{"compound": "NH₂ adsorbed on the Mo(321) surface at an ethylbenzene precoverage of 1.2 nm⁻²", "system": "1.67 nm² cell, PhEt: ethylbenzene", "method": "optB88-vdW//rev-vdW-DF2", "remark": "the same calculation in rev-vdW-DF2 missed its lab check on clean surfaces; the clean surface's cell may differ in width", "change in adsorption energy from the clean surface (positive if weaker) [eV]": 0.03}
{"compound": "Re", "space_group": "No. 194", "system": "Mg diffusion via vacancies, substitutional on the Re site, paired with V_Re", "method": "r²SCAN", "remark": "this method missed its lab check on differences between solutes", "activation energy of diffusion with equilibrium vacancies [eV]": 4.75, "activation energy of diffusion at a fixed vacancy concentration [eV]": 1.50}
{"compound": "monoclinic Ga₂O₃", "system": "nearest-neighbor Li_Ga–Si_Ga pair, 0 charge state, spin-1/2, at Ga sites with 4 and 4 O neighbors at average distances of 1.84 and 1.84 Å respectively, near-C1 symmetry", "method": "PBEsol on HSE06 geometries", "net spin on all the Ga atoms [electrons]": -0.02, "net spin on all the Li atoms [electrons]": 0.00, "net spin on all the O atoms [electrons]": 1.02, "net spin on all the Si atoms [electrons]": 0.00}
{"compound": "bare (111) slab of bixbyite-phase In₂O₃", "system": "Cl atom (in BCl2; bonded to B; one of 2 alike) of reacted BCl3 (split into BCl2 (on O) and Cl (on In)), coverage 0.56 × 10¹⁴ cm⁻²", "method": "r2SCAN+rVV10", "remark": "other products may be lower", "bond length Cl-B [Å]": 1.76, "height above the adsorbate-free surface's top heavy atom [Å]": 2.5}
{"compound": "monolayer PtSe2 on a polar monolayer of CuBiP2S6", "system": "√3×√3 on 1×1 cells, rotated by 30°, the polar layer strained to fit, the polar layer's dipole towards PtSe2, which lies on its side with the Cu", "method": "rev-vdW-DF2", "remark": "not checked against measurements", "electrostatic potential step (vacuum above minus below) [V]": 0.307}
{"compound": "GaSb (F-43m) with Mg on 6.25% of the Ga sites (1.1×10²¹ cm⁻³)", "system": "periodic array of neutral dopants, at the undoped r2SCAN+rVV10 lattice, no spin-orbit coupling", "method": "LAK on r2SCAN geometries", "remark": "not checked against measurements", "Fermi level below the valence band edge [eV]": 0.357, "Fermi level below the conduction band edge [eV]": 1.164}
{"compound": "CuCl(110)", "system": "reaction Cu* + pyridine(g) → Cu(py)* (py = pyridine) at a top Cu atom (originally bonded to 3 Cl), 1.60 nm² cell", "method": "RPBE//r2SCAN+rVV10", "remark": "not checked against measurements; the whole slab distorted, so it may not be the real surface", "reaction energy of the ligand's uptake [eV]": -0.03}
{"compound": "SiH₃(NiPr₂)/GaN(101̄0), clean surface", "system": "non-dissociative adsorption, θ = 1.01 nm⁻²", "method": "rev-vdW-DF2//r2SCAN+rVV10", "remark": "not checked against measurements; at best metastable, as a reacted form is lower in r2SCAN+rVV10", "adsorption energy (negative if bound) [eV]": -1.12}